We ran PBEsol on r²SCAN geometries on Pb_Pd substitutional defect in amorphous Pd₇₈Cu₆Si₁₆ (avg. over sites) (remark: not checked against measurements; a learned potential made the glass; only 2 sites gave a value; sites were chosen for an easy hop of the host's atom) and found that its binding energy to a neighboring Pd vacancy (positive = attractive) is 0.28 eV and its migration energy for exchange with a neighbouring Pd vacancy is 0.55 eV. We ran DFT-r2SCAN on Tl on Pd's site in amorphous Pd78Cu6Si16 (mean over sites) (remark: not checked against measurements; a learned potential made the glass; sites were chosen for an easy hop of the host's atom) and found that its binding energy to a neighboring Pd vacancy (positive = attractive) is 0.26 eV.